First-principles data

WP (space group P-6m2) by PBE → elastic constant C13 171.8 GPa, elastic constant C33 516.9 GPa, elastic constant C44 174.2 GPa